| compound | space group | functional | result |
|---|---|---|---|
| CaSn2Bi | P4/mmm | r²SCAN+rVV10 | Fermi-level DOS including spin-orbit effects 0.57 per eV per atom |
| LaIr2Ga9 | P6/mmm | r2SCAN meta-GGA | Fermi-level DOS including spin-orbit effects 0.21 per eV per atom |
| Ir₇Zr | Fm3̄m | r2SCAN meta-GGA | Fermi-level DOS including spin-orbit effects 0.65 per eV per atom; atomization energy per atom with SOC 6.67 eV per atom |
| Mg6PdPt2 | P-3m1 | r2SCAN meta-GGA | Fermi-level DOS including spin-orbit effects 0.35 per eV per atom |
| Ga₃RhSn₂Y₃ | P6̄2m | r2SCAN meta-GGA | Fermi-level DOS including spin-orbit effects 0.34 per eV per atom |
| La8PtIn2 | C2/m | r2SCAN meta-GGA | Fermi-level DOS including spin-orbit effects 0.84 per eV per atom |
| GdO₂Os₂P₂Pr | P4mm | r2SCAN meta-GGA | Fermi-level DOS including spin-orbit effects 0.21 per eV per atom |
| CrIrRh₂ | Ama2 | r2SCAN meta-GGA | Fermi-level DOS including spin-orbit effects 0.94 per eV per atom; atomization energy per atom with SOC 5.26 eV per atom |
| Cu₂F₈Sb | C2/m | r2SCAN meta-GGA | Fermi-level DOS including spin-orbit effects 0.16 per eV per atom |
| Ir₂RuY₅ | Pbam | r2SCAN meta-GGA | Fermi-level DOS including spin-orbit effects 0.62 per eV per atom; atomization energy per atom with SOC 5.48 eV per atom |
| HfN₈Sc₄Zr₃ | R3̄m | r2SCAN meta-GGA | Fermi-level DOS including spin-orbit effects 0.24 per eV per atom; atomization energy per atom with SOC 6.92 eV per atom |
| Al₅AuNi₄ | P4/mmm | r2SCAN meta-GGA | Fermi-level DOS including spin-orbit effects 0.34 per eV per atom |